Calculations on Pd₂CuAl₄ (R-3m, rhombohedral) with r2SCAN+rVV10 yield a ΔEf of -0.6 eV atom⁻¹.
With r2SCAN, we obtain for CaLa₂B₁₀O₁₉ (C2, monoclinic) a ΔEf of -2.9 eV atom⁻¹.
With HSE06, we obtain for LaMoO₄ (I4₁/a, tetragonal) a ΔEf of -2.7 eV atom⁻¹.
Calculations on NaGeN (P6₃mc, hexagonal) with r2SCAN yield a ΔEf of -0.2 eV atom⁻¹.
With r2SCAN, we obtain for Zn₂Sn₂AsP₃ (C2, monoclinic) a ΔEf of -0.3 eV atom⁻¹.
Calculations on PdSbO₄ (P2₁/c, monoclinic) with r2SCAN yield a ΔEf of -1.1 eV atom⁻¹.
With HSE06, we obtain for Ga7AlO12 (P-1) a ΔEf of -2.1 eV atom⁻¹.
With r2SCAN+rVV10, we obtain for Te₄O₉ (R-3, rhombohedral) a ΔEf of -1.1 eV atom⁻¹.
With r2SCAN+rVV10, we obtain for Sc₂RuGeSi (C2/m, monoclinic) a ΔEf of -0.9 eV atom⁻¹.
Calculations on B2 FeCo (Pm-3m) with r2SCAN yield a ΔEf of -0.2 eV atom⁻¹.
With r2SCAN, we obtain for anti-CdI2-type Ti₂O (P-3m1, trigonal) a ΔEf of -2.0 eV atom⁻¹.
With r2SCAN, we obtain for Ti₅MoN₆ (P6₃/mmc, hexagonal) a ΔEf of -1.7 eV atom⁻¹.
With r2SCAN0, we obtain for LuYO₃ (P6₃/mmc, hexagonal) a ΔEf of -3.8 eV atom⁻¹.
Calculations on Pt₃₁AuS₃₂ (Immm, orthorhombic) with r2SCAN yield a ΔEf of -0.5 eV atom⁻¹.
Calculations on Hf₂TiN₃ (I4/mmm, tetragonal) with r2SCAN yield a ΔEf of -1.9 eV atom⁻¹.
With PBEsol, we obtain for InTaSe₂ (P-6m2, hexagonal) a ΔEf of -0.7 eV atom⁻¹.